First-principles data

r2SCAN+rVV10 run on Sc4Ge3 [I-43d] finished: bulk modulus K = 89 GPa
r2SCAN run on LaRu4Sb12 [Im-3] finished: bulk modulus K = 104 GPa [experiment: bulk modulus = 98 GPa (filled skutterudite)]
r2SCAN+U run on monoclinic sodium bismuth iron oxide NaBi2FeO6 [P2_1, No. 4] finished: bulk modulus K = 118 GPa
LDA run on ZnTi4N3 [P63/mmc] finished: bulk modulus K = 216 GPa
r2SCAN+U run on monoclinic strontium vanadium oxide SrV4O8 [C2/m, No. 12] finished: bulk modulus K = 83 GPa
r2SCAN+U run on rhombohedral magnesium manganese tin oxide MgMn2SnO6 [R3, No. 146] finished: bulk modulus K = 170 GPa
r2SCAN run on LuRh [Pm-3m] finished: bulk modulus K = 135 GPa
r2SCAN run on monoclinic Cl2 Gd1 I1 [P2_1/m, No. 11] finished: bulk modulus K = 17 GPa